| Formula | Symmetry | Case | Method | Remark | Result |
|---|---|---|---|---|---|
| Ag | No. 225 | r²SCAN geometry | HSE06 + Boltzmann transport with a constant relaxation time | the same calculation in r2SCAN missed its lab check on Hall coefficients for a constant mean free path | ordinary R_H (295 K, B → 0) -0.846 ×10⁻¹⁰ m³/C |
| Cu2ScAl | No. 225 | r²SCAN geometry | HSE06 + Boltzmann transport with a constant mean free path | the same calculation in r2SCAN missed its lab check | ordinary R_H (295 K, B → 0) 2.93 ×10⁻¹⁰ m³/C |
| LaPdTl | No. 189 | r²SCAN geometry | PBEsol + Boltzmann transport with a constant relaxation time | the same calculation in r2SCAN missed its lab check on Hall coefficients for a constant mean free path; so anisotropic that a polycrystal's value can lie far from the mean | ordinary low-field Hall coefficient R_H for B ∥ a at 295 K (negative for electrons) 2.44 ×10⁻¹⁰ m³/C; initial slope dρ_H/dB of the ordinary Hall resistivity at 295 K for B ∥ c (negative if electron-like) 16.8 ×10⁻¹⁰ m³/C; ordinary ⟨R_H⟩ (295 K, B → 0, orientation average) 7.23 ×10⁻¹⁰ m³/C |
| Ir2Si | No. 62 | geometry optimized at the r²SCAN level, axis convention b < a < c | LAK + Boltzmann transport with a constant mean free path | the same calculation in r2SCAN missed its lab check; a component's sign depends on the scattering that is assumed | ordinary low-field Hall coefficient R_H for B ∥ a at 295 K (negative for electrons) 2.32 ×10⁻¹⁰ m³/C; low-field ordinary Hall constant at 295 K for a field applied along the b direction (positive if hole-like) -0.547 ×10⁻¹⁰ m³/C; initial slope dρ_H/dB of the ordinary Hall resistivity at 295 K for B ∥ c (negative if electron-like) -1.04 ×10⁻¹⁰ m³/C; ordinary ⟨R_H⟩ (295 K, B → 0, orientation average) 0.242 ×10⁻¹⁰ m³/C |
| CaNiIn4 | No. 63 | structure optimized with r2SCAN, axes chosen so that b > c > a | r2SCAN + spin-orbit coupling + Boltzmann transport with a constant mean free path | the same calculation in r2SCAN missed its lab check | ordinary low-field Hall coefficient R_H for B ∥ a at 295 K (negative for electrons) 0.938 ×10⁻¹⁰ m³/C; low-field ordinary Hall constant at 295 K for a field applied along the b direction (positive if hole-like) 1.18 ×10⁻¹⁰ m³/C; initial slope dρ_H/dB of the ordinary Hall resistivity at 295 K for B ∥ c (negative if electron-like) 3.52 ×10⁻¹⁰ m³/C; ordinary ⟨R_H⟩ (295 K, B → 0, orientation average) 1.88 ×10⁻¹⁰ m³/C |
| Heusler ScPt2Sn | - | r²SCAN geometry | HSE06 + Boltzmann transport with a constant relaxation time | the same calculation in r2SCAN missed its lab check on Hall coefficients for a constant mean free path; the lattice has imaginary phonons at 295 K in one or more functionals | ordinary R_H (295 K, B → 0) 1.68 ×10⁻¹⁰ m³/C |
| Cu7Cd4As | Pnnm | r2SCAN structure, axes c < a < b | r2SCAN + spin-orbit coupling + Boltzmann transport with a constant relaxation time | the same calculation in r2SCAN missed its lab check on Hall coefficients for a constant mean free path; a component's sign depends on the scattering that is assumed | ordinary low-field Hall coefficient R_H for B ∥ a at 295 K (negative for electrons) -0.250 ×10⁻¹⁰ m³/C; low-field ordinary Hall constant at 295 K for a field applied along the b direction (positive if hole-like) 0.550 ×10⁻¹⁰ m³/C; initial slope dρ_H/dB of the ordinary Hall resistivity at 295 K for B ∥ c (negative if electron-like) -0.323 ×10⁻¹⁰ m³/C; ordinary ⟨R_H⟩ (295 K, B → 0, orientation average) -0.008 ×10⁻¹⁰ m³/C |
| orthorhombic Y3Ge5 | - | structure optimized with r2SCAN, axes chosen so that b > c > a | PBEsol + Boltzmann transport with a constant relaxation time | the same calculation in r2SCAN missed its lab check on Hall coefficients for a constant mean free path; a component's sign depends on the scattering that is assumed; so anisotropic that a polycrystal's value can lie far from the mean | ordinary low-field Hall coefficient R_H for B ∥ a at 295 K (negative for electrons) 3.19 ×10⁻¹⁰ m³/C; low-field ordinary Hall constant at 295 K for a field applied along the b direction (positive if hole-like) 0.628 ×10⁻¹⁰ m³/C; initial slope dρ_H/dB of the ordinary Hall resistivity at 295 K for B ∥ c (negative if electron-like) 8.59 ×10⁻¹⁰ m³/C; ordinary ⟨R_H⟩ (295 K, B → 0, orientation average) 4.14 ×10⁻¹⁰ m³/C |